First-principles data

Zr substituting for Ta in TaW7 (P4/mmm) (1 in 4) was studied in SOGGA (remark: doubtful: it includes the strain energy of another functional's geometry), where its energy of substitution equals 0.60 eV.
Within SevenNet-0 (machine-learned potential), a neutral titanium monovacancy (V_Ti) in hexagonal Ti₃Ir₂NiAl₃ (P-62m, No. 189) (relative to the pure elements, supercell of 27 atoms) is found to have an E_form of 2.20 eV.
hexagonal Ta₄SnC₂P (P-6m2, No. 187) was studied in r2SCAN+SOC (remark: doubtful: it includes the strain energy of another functional's geometry), where its E_form equals -0.64 eV atom⁻¹.
orthorhombic Hf₄Ni₄BiSb₃ (Fmm2, No. 42) was studied in PET-OMat-S (machine-learned potential) (remark: doubtful: it includes the strain energy of another functional's geometry), where its E_form equals -0.42 eV atom⁻¹.
P substituting for S (next to 3 Ba and 3 Pb) in BaPb2S3 (P-3m1) (8.33% P) was studied in r²SCAN (remark: doubtful: the moment doesn't fit the electron count, so bands are partly filled on this k-mesh), where its M_tot per cell equals 0.667 μ_B and its largest local spin magnetic moment μ_spin equals 0.169 μ_B.
A (0 1 0) slab of monoclinic Ba₂Cu₂BiS₅ (C2/m, No. 12) (film thickness 6.0 Å) was studied in optB88-vdW (remark: doubtful: it includes the strain energy of another functional's geometry), where its surface energy equals 0.77 J m⁻².
rhombohedral ordered CdSe₀.₁₂₅Te₀.₈₇₅ (R3m, No. 160) was studied in GGA-PBEsol, where its bulk modulus B_0 equals 42 GPa.
Within MACE-MPA-0 (machine-learned potential), sulfur-site arsenic (As_S) (site 2 of 2) in trigonal TaW₃S₂Se₆ (P3m1, No. 156) (on 1 of 6 sublattice sites) (remark: doubtful: it includes the strain energy of another functional's geometry) is found to have an energy of substitution of 1.63 eV.
A (1 1 0) slab of tetragonal FeCo₂Ni (P4mm, No. 99) (film thickness 5.2 Å) was studied in HISS, where its net magnetization equals 1.91 μB/atom.
Within r2SCAN+D3(BJ), SnSSe (C2/c) is found to have a V/N of 24.7 Å³/atom.
Manganese-site titanium (Ti_Mn) in cubic WMn₂ (Fd-3m, No. 227) (on 1 of 16 sublattice sites) was studied in r²SCAN, where its unit cell dimension a equals 6.670 Å, its average distance from the impurity site to the 6 nearest atoms equals 2.407 Å and its relative change in volume per atom equals 1.826 %.
Within HSE06, trigonal Hf₄In₂BN (P-3m1, No. 164) (remark: doubtful: it includes the strain energy of another functional's geometry) is found to have an E_form of -0.80 eV atom⁻¹.
Within rigid-ion Morse (force field), orthorhombic Ti₂GeO₆ (C222, No. 21) is found to have a Debye characteristic temperature from elastic data of 338.6 K.
Within mTASK, a (1 0 0) slab of triclinic MgTiO₃ (P-1, No. 2) (film thickness 10.0 Å) is found to have an ionisation energy of 5.47 eV.
A (0 1 0) slab of orthorhombic Ru₅Pt₂ (Immm, No. 71) (film thickness 9.5 Å) was studied in vdW-DF3-opt2, where its work function φ equals 5.35 eV.
A substitutional magnesium dopant (Mg_Se) in trigonal Se (x_Mg = 3.7%) was studied in vdW-DF-cx, where its calculated largest E_g near the Fermi energy equals 0.479 eV and its calculated HOMO-LUMO energy gap ΔE_HL equals 0.479 eV. In experiments on undoped Se (grey (trigonal), P3121), the band gap is 1.8 eV.
A freestanding sheet of trigonal P (P-3m1, No. 164) (layer count 1) was studied in HSE06+D3(BJ), where its calculated band gap equals 2.79 eV. When P (black phosphorus, Cmce) is measured, the band gap is 2.05 eV (monolayer, scanning tunnelling microscopy).
A neutral tin monovacancy (V_Sn) in half-Heusler MgPtSn (relative to the pure elements, supercell of 24 atoms) was studied in optB86b-vdW (remark: doubtful: it includes the strain energy of another functional's geometry), where its E_form equals 2.67 eV.
Within HISS, Sc substituting for Nb in NbW6Mo (P4/mmm) (1 in 4) is found to have a DOS within ~0.4 eV of E_F of 0.289 states/eV per atom.
A (1 1 0) slab of tetragonal Y₅PdAl₄ (P4/mmm, No. 123) (film thickness 5.0 Å) was studied in HSE06, where its DOS within ~0.2 eV of E_F equals 0.606 states/eV per atom.
A (1 0 0) slab of tetragonal Cs₂MnF₂Cl₄ (I4/mmm, No. 139) (film thickness 6.9 Å) was studied in r²SCAN, where its surface energy equals 0.11 J m⁻².
A neutral molybdenum monovacancy (V_Mo) in trigonal W₃MoS₄Se₂Te₂ (P3m1, No. 156) (supercell of 48 atoms) was studied in rVV10 (remark: doubtful: the moment doesn't fit the electron count, so bands are partly filled on this k-mesh), where its M_tot per cell equals 1.562 μ_B and its largest local spin magnetic moment μ_spin equals 0.263 μ_B.
Zr substituting for Sc in Ca2ScPd3As4 (P-4m2) (1 in 4) was studied in rev-vdW-DF2, where its DOS within ~0.4 eV of E_F equals 0.367 states/eV per atom.
Zr4CuNi (I422) was studied in r²SCAN, where its unit cell dimension a equals 6.568 Å, its lattice constant c equals 5.183 Å, its density equals 7.235 g/cm^3, its average nearest-neighbor distance equals 2.720 Å and its mean interatomic distance between nickel and its 10 nearest neighbouring atoms equals 2.746 Å.
orthorhombic CaYAgTe₃ (Cmcm, No. 63) was studied in r²SCAN, where its hole effective mass (harmonic mean over directions) equals 0.410 mₑ.
Neutral antisite tantalum on the zirconium sublattice (Ta_Zr) (site 1 of 2) in a sheet of Zr₂TaSnSe₈ (supercell of 36 atoms) was studied in MS-B86bl, where its work function φ equals 5.27 eV.
Within r²SCAN, monoclinic Cu₂RhSe₄ (P2/m, No. 10) is found to have a min. internuclear distance of 2.368 Å.
monoclinic CsVP₂S₇ (C2, No. 5) was studied in r2SCAN50, where its calculated largest E_g near the Fermi energy equals 5.715 eV, its calculated HOMO-LUMO energy gap ΔE_HL equals 5.715 eV and its largest local spin magnetic moment μ_spin equals 1.932 μ_B.
A neutral Al vacancy in Ti2WAl (P4/mmm) (32-atom cell) was studied in r²SCAN, where its average nearest-neighbor outward relaxation at the defect site equals -0.024 Å and its maximum host-atom displacement Δr_max equals 0.086 Å.
tetragonal Sc₂TiNbGe₂ (P-4m2, No. 115) was studied in r2SCAN+SOC, where its V/N equals 18.7 Å³/atom.
Within HSE06, a (10-10) slab of hexagonal Pd₆SnTe₂ (P-62m, No. 189) (film thickness 6.4 Å) is found to have a work function φ of 4.57 eV.
Within GGA-PBEsol, neodymium-site lanthanum (La_Nd) in tetragonal NdRu₂Si₂ (I4/mmm, No. 139) (on 1 of 5 sublattice sites) is found to have an energy of substitution of -0.07 eV.